Computed values

crystal, case, functional, remark, potential energy referenced to the undisturbed surface and a distant projectile [eV]
bare m-HfO₂(1̄11) surface, "one impact of a neutral 50 eV Ar atom, incident along the normal, aimed at a point 0.1 Å from the highest atom, which is O, on a line that passes 0.10 Å from O at the top and 1.82 Å from Hf 0.9 Å below the top, slab at 0 K, at the moment of the greatest force on the projectile", RPBE on r2SCAN geometries, "not checked against measurements; one trajectory, not a mean", 23.82
bare Pt(111) slab, "one impact of a neutral 14.3 eV Xe atom, incident at 45° from the normal, on a line that passes 1.71 Å from Pt at the top and 0.47 Å from Pt at the top, slab at 0 K, at the moment of the greatest force on the projectile", r2SCAN+rVV10 on r2SCAN geometries, "not checked against measurements; one trajectory, not a mean", 4.52
bare W(100) slab, "one impact of a neutral 15 eV He atom, incident along the normal, on a line that passes 0.46 Å from W at the top and 1.80 Å from W 1.5 Å below the top, slab at 0 K, at the moment of the greatest force on the projectile", DFT-r2SCAN, "not checked against measurements; one trajectory, not a mean", 12.79
bare Si(100) p(2x2) slab with tilted dimers, "one impact of a neutral 50 eV Ar atom, incident at 30° from the normal, on a line that passes 0.40 Å from Si 0.7 Å below the top and 1.33 Å from Si 1.4 Å below the top, slab at 0 K, at the moment of the greatest force on the projectile", RPBE on r2SCAN geometries, "not checked against measurements; one trajectory, not a mean", 21.21